otherwise H-covered Si(001)-2×1, calculated in a cell of four dimers, reaction Cl* + H* → HCl(g) (recombinative desorption) at neighbouring atoms of two dimers in one row (Si-Cl and Si-H), in-plane supercell area 1.18 nm² | transition-state theory on rev-vdW-DF2//r2SCAN+rVV10 (remark: r2SCAN+rVV10 missed its lab check on barriers; a lower path may exist; the saddle may be that of another motion) | base-10 logarithm of the barrier-crossing rate constant in s⁻¹ at 400 °C -6.6 | base-10 logarithm of the barrier-crossing rate constant in s⁻¹ at 600 °C -1.7 | base-10 logarithm of the barrier-crossing rate constant in s⁻¹ at 800 °C 1.4 | base-10 logarithm of the barrier-crossing rate constant in s⁻¹ at 1000 °C 3.5
amorphous SiO$_2$ surface with an OH density of 4.1 nm⁻², reaction O-H* + O-HfI3* → (O)2HfI2* + HI (later ligand exchange; following O-H* + HfI4 → O-HfI3* + HI; the grafted Hf is bonded to one O and one OH of the surface), in-plane supercell area 1.45 nm² | transition-state theory on rev-vdW-DF2//r2SCAN+rVV10 (remark: r2SCAN+rVV10 missed its lab check on barriers; one patch of a glass that a learned potential made; the products lie above the transition state) | base-10 logarithm of the barrier-crossing rate constant in s⁻¹ at 100 °C 8.2 | base-10 logarithm of the barrier-crossing rate constant in s⁻¹ at 200 °C 9.3 | base-10 logarithm of the barrier-crossing rate constant in s⁻¹ at 300 °C 10.0 | base-10 logarithm of the barrier-crossing rate constant in s⁻¹ at 400 °C 10.5
otherwise adsorbate-free Si$_{0.5}$Ge$_{0.5}$(001) 2×1 surface, epitaxially strained to Si (−2.0%), reaction SiH3* → SiH2* + H* (decomposition of an adsorbed fragment; the group's H moves to a surface Si atom that is three or more bonds from its site, and its Si atom bonds to a surface Ge atom that is two bonds from its site) at the two atoms of one dimer (Si-SiH3 and Si-H), in-plane supercell area 2.36 nm² | transition-state theory on r2SCAN+rVV10 (remark: this method missed its lab check on barriers; a spin crossing wasn't calculated; a state with two lone dangling bonds may have a lower, spin-polarized form; a structure isn't fully relaxed; one random arrangement of the alloy; the reference surface relaxed to a lower form) | base-10 logarithm of the barrier-crossing rate constant in s⁻¹ at 400 °C 5.6 | base-10 logarithm of the barrier-crossing rate constant in s⁻¹ at 600 °C 7.2 | base-10 logarithm of the barrier-crossing rate constant in s⁻¹ at 800 °C 8.2 | base-10 logarithm of the barrier-crossing rate constant in s⁻¹ at 1000 °C 8.9